* Sn2Pd5Ag5 in #47, Pmmm ordering, 67% unlike pairs: WC (remark: doubtful: it includes the strain energy of another functional's geometry) formation energy from the elements -0.20 eV/atom
* PdBaSb in #194: GGA-PBEsol atomic volume 29.0 A^3/atom